First-principles data

Calculations on FeRh5Al6 in Immm with r2SCAN yield an elastic constant (C44) of 130 GPa, an elastic constant (C55) of 123 GPa and an elastic constant (C66) of 129 GPa.
Calculations on CaCrO4 in I41/amd with r2SCAN yield an elastic constant (C11) of 150 GPa, an elastic constant (C12) of 22.6 GPa, an elastic constant (C13) of 47.9 GPa, an elastic constant (C33) of 193 GPa, an elastic constant (C44) of 35.2 GPa and an elastic constant (C66) of 7.3 GPa.